Simulation summary

We ran r²SCAN+rVV10 on a freestanding AlN thin film with (0001) orientation and 7 cation layers derived from the wurtzite structure (P63mc) (2×2 supercell, 3 OH⁻ added on the face P points toward and 3 H⁺ on the opposite face, 1 substitutional In_Al per 33 Å² in the outermost cation layer of the face P points toward) (remark: not checked against measurements) and found that its solution energy (taking up wurtzite InN and giving off wurtzite AlN) is -0.490 eV per In. When a slab model of the orthorhombic Pca21 Hf$_{0.5}$Zr$_{0.5}$O$_{2}$ (001) surface (free-standing, 6 cation layers) (polar axis c, Hf and Zr in alternating planes, 1×2 cell, with 2 OH⁻ on the positive face and 2 H⁺ on the negative face, doped with 2 In for Hf and 1 O vacancy per 53 Å² cell, dopants in the outermost cation layer at the positive face) is calculated with r²SCAN on r²SCAN+rVV10 geometries (remark: not checked against measurements; includes a lasting rearrangement of the host), the solution energy (taking up bixbyite In2O3 and giving off monoclinic HfO2) is 0.007 eV per In.